crystal; space group; case; theory; remark; result
LaPdGaN; P4/nmm; neutral Pd-site vacancy, 32-atom supercell; r2SCAN; -; density of electronic states g(E) within roughly 0.4 eV on either side of the Fermi level 0.344 states/eV per atom
Sr₂Fe₂OSe₂F₂; I4/mmm; neutral Fe-site vacancy, 36-atom supercell; HSE06; -; "density of electronic states g(E) within roughly 0.4 eV on either side of the Fermi level 0.004 states/eV per atom; net μ_spin per cell 30 μB; max. atomic spin moment ms 3.906 μB"
Hf5Si3; P63/mcm; Gd substituting for Hf (8-fold site), 1 in 20; PBEsol; -; "density of electronic states g(E) within roughly 0.4 eV on either side of the Fermi level 0.497 states/eV per atom; spin polarization near the Fermi level -1.70 %; net μ_spin per cell 7.07 μB; max. atomic spin moment ms 7.000 μB"
FeSi; Pm3̄m; Hf dopant on a Fe site, sublattice concentration 1/16; r2SCAN; -; "density of electronic states g(E) within roughly 0.4 eV on either side of the Fermi level 0.378 states/eV per atom; spin polarization near the Fermi level 29.72 %; net μ_spin per cell 2.768 μB; max. atomic spin moment ms 0.421 μB"
La₇Ni₁₆; Fmm2; Pd dopant on a Ni site (6-fold site), sublattice concentration 1/32; HSE06; -; density of electronic states g(E) within roughly 0.4 eV on either side of the Fermi level 0.392 states/eV per atom
LiTi₃O₆; R3; neutral Li on the Ti site (site 3 of 3), 40-atom supercell; mBEEF; -; "density of electronic states g(E) within roughly 0.4 eV on either side of the Fermi level 0.277 states/eV per atom; spin polarization near the Fermi level 26.84 %; net μ_spin per cell 0.995 μB; max. atomic spin moment ms 0.160 μB"
Ca₄MgAg; P4/mmm; In dopant on a Mg site, doped with 25% indium; GAM; -; density of electronic states g(E) within roughly 0.4 eV on either side of the Fermi level 0.850 states/eV per atom
Sc₄InBiO; P2₁/m; neutral O-site vacancy, 28-atom supercell; r2SCAN; -; density of electronic states g(E) within roughly 0.4 eV on either side of the Fermi level 0.852 states/eV per atom
CaMg₅La₂; C2/m; neutral La-site vacancy, 32-atom supercell; HISS; -; density of electronic states g(E) within roughly 0.4 eV on either side of the Fermi level 0.627 states/eV per atom
Sc4As3S; Cmmm; -; HSE06; -; density of electronic states g(E) within roughly 0.4 eV on either side of the Fermi level 0.213 states/eV per atom
ScNi2Zn; P4/mmm; neutral Zn-on-Ni antisite, 32-atom cell; AM05; -; density of electronic states g(E) within roughly 0.4 eV on either side of the Fermi level 0.476 states/eV per atom
Hf₂Ru₆C; Fm3̄m; N dopant on a C site, sublattice concentration 1/4; LDA; -; density of electronic states g(E) within roughly 0.4 eV on either side of the Fermi level 1.006 states/eV per atom
Y₂Ge₂Bi; P4/mbm; neutral Y on the Bi site, 30-atom supercell; HSE06; -; density of electronic states g(E) within roughly 0.4 eV on either side of the Fermi level 0.414 states/eV per atom
Sc₅Ga₃; C2/m; Ge dopant on a Ga site (site 2 of 2), sublattice concentration 1/12; HSE06; doubtful; density of electronic states g(E) within roughly 0.4 eV on either side of the Fermi level 0.514 states/eV per atom
1T-HfTe₂; P3̄m1; Sc dopant on a Hf site, sublattice concentration 1/9; LDA; doubtful; density of electronic states g(E) within roughly 0.4 eV on either side of the Fermi level 0.244 states/eV per atom
MgYZn₄; P6/mmm; -; HISS; -; density of electronic states g(E) within roughly 0.4 eV on either side of the Fermi level 0.391 states/eV per atom
Au₃In; Pm3̄m; neutral In-site vacancy, 32-atom supercell; OFR2; doubtful; density of electronic states g(E) within roughly 0.4 eV on either side of the Fermi level 0.320 states/eV per atom
Ti₂GaN MAX phase; -; Ag dopant on a Ga site, sublattice concentration 1/8; PBEsol; -; density of electronic states g(E) within roughly 0.4 eV on either side of the Fermi level 0.444 states/eV per atom
Zr₂Ir₂FeNiAl₂; P4̄m2; -; GAM; -; "density of electronic states g(E) within roughly 0.4 eV on either side of the Fermi level 0.747 states/eV per atom; spin polarization near the Fermi level -11.43 %; max. atomic spin moment ms 2.358 μB"
Ca₈Sb₅Te; I4̄; As dopant on a Sb site (site 1 of 2), sublattice concentration 1/10; r2SCAN; -; density of electronic states g(E) within roughly 0.4 eV on either side of the Fermi level 0.461 states/eV per atom
Ti₄CrCN₄; R3̄m; neutral Ti on the Cr site, 40-atom supercell; r²SCAN+rVV10; -; "density of electronic states g(E) within roughly 0.4 eV on either side of the Fermi level 0.374 states/eV per atom; spin polarization near the Fermi level -3.83 %; net μ_spin per cell 5.685 μB; max. atomic spin moment ms 2.296 μB"
A15 Ta₃Sn; -; Lu dopant on a Sn site, sublattice concentration 1/8; LDA; -; density of electronic states g(E) within roughly 0.4 eV on either side of the Fermi level 0.957 states/eV per atom
Co2Ni3Si10; I4/mmm; -; WC; -; density of electronic states g(E) within roughly 0.4 eV on either side of the Fermi level 0.179 states/eV per atom
Li₅Tl₂; R3̄m; -; WC; -; density of electronic states g(E) within roughly 0.4 eV on either side of the Fermi level 0.353 states/eV per atom
Ti₃Mo₃Al₂; R32; Pb dopant on a Mo site, sublattice concentration 1/12; LDA; -; density of electronic states g(E) within roughly 0.4 eV on either side of the Fermi level 1.000 states/eV per atom
LaYIn₆; P4/mmm; Al dopant on an In site (next to 8 In, 2 La and 2 Y), sublattice concentration 1/24; LDA; -; density of electronic states g(E) within roughly 0.4 eV on either side of the Fermi level 0.450 states/eV per atom
Ni₅AgIn₉; P31m; neutral In on the Ni site (next to 8 In and 3 Ni), 30-atom supercell; WC; -; density of electronic states g(E) within roughly 0.4 eV on either side of the Fermi level 0.292 states/eV per atom
CrCo2Ga; P4/mmm; -; HSE06; -; density of electronic states g(E) within roughly 0.4 eV on either side of the Fermi level 0.460 states/eV per atom
SrZnSi; P-6m2; -; PBEsol+D3(BJ); -; density of electronic states g(E) within roughly 0.4 eV on either side of the Fermi level 0.373 states/eV per atom
Zr₆Bi₂As; P31m; In dopant on a Bi site, sublattice concentration 1/6; LDA; -; density of electronic states g(E) within roughly 0.4 eV on either side of the Fermi level 0.771 states/eV per atom
YRu₂GeC; Cmcm; neutral Ru on the Ge site, 30-atom supercell; r2SCAN; -; density of electronic states g(E) within roughly 0.4 eV on either side of the Fermi level 0.473 states/eV per atom
ZrPt₆Cu; P4/mmm; neutral Cu on the Pt site (next to 4 Cu and 8 Pt), 32-atom supercell; HSE06; -; density of electronic states g(E) within roughly 0.4 eV on either side of the Fermi level 0.570 states/eV per atom